Simulation summary

Task: estimate the r2SCAN, from the optical spectrum result for Hg2Li (#180).
Answer: plasma energy of the free electrons 5.17 eV